Calculated properties

Within DD-PBE0 on HSE06 geometries, a Cr atom occupying an Al lattice site (Cr_Al) in alpha-Al₂O₃ (+2 charge state, S = 1/2, symmetry close to C1) is found to have a total net spin on aluminum atoms of 0.01 electrons, a total net spin on chromium atoms of 1.17 electrons and a total net spin on oxygen atoms of -0.19 electrons.
Within PBEsol on HSE06 geometries, C on N's site next to Ga on Al's site in wurtzite AlN (space group P63mc) (charge 0, spin 1/2, about C1 symmetry) is found to have a total net spin on aluminum atoms of 0.13 electrons, a total net spin on carbon atoms of 0.53 electrons, a total net spin on gallium atoms of 0.00 electrons and a total net spin on nitrogen atoms of 0.34 electrons.